{"compound": "Ru2FeAl", "space_group": "R-3m", "system": "Cu-for-Fe substitution (CuFe), substitution level 1/8", "method": "DFT-PBEsol", "substitution energy [eV]": 0.7}